Simulation summary

- L12 VCo3: LDA DOS near EF (about ±0.4 eV) 1.036 states/eV per atom
- Y5Co2Si [Fmmm, orthorhombic], iron atom occupying a cobalt lattice site (site 1 of 2), 1 of 8 replaced: r2SCAN DOS near EF (about ±0.4 eV) 0.872 states/eV per atom, spin polarisation of the electronic states near the Fermi level -8.63 %, net spin magnetization integrated over the cell 5.731 μB, largest single-site spin moment (m_max) 2.537 μB
- IrAl3 [P63/mmc, hexagonal], gallium atom occupying an iridium lattice site, 12.5% Ga substitution: PBEsol (remark: doubtful) DOS near EF (about ±0.4 eV) 0.303 states/eV per atom
- ordered Hf0.375Ti0.625Si [Pm, monoclinic], aluminum atom occupying a silicon lattice site (site 7 of 8), 6.25% Al substitution: r2SCAN DOS near EF (about ±0.4 eV) 0.364 states/eV per atom
- Sr2Pd4PAs3 [P-4m2]: r2SCAN+SOC DOS near EF (about ±0.4 eV) 0.483 states/eV per atom
- delta-Pd2Al3, zirconium atom occupying an aluminum lattice site (6-fold site), 11.1% Zr substitution: LDA DOS near EF (about ±0.4 eV) 0.326 states/eV per atom
- LiPd2 [Fd-3m]: LAK DOS near EF (about ±0.4 eV) 0.437 states/eV per atom
- bcc vanadium metal, platinum at a substitutional site, 6.25% Pt substitution: HSE06 DOS near EF (about ±0.4 eV) 1.047 states/eV per atom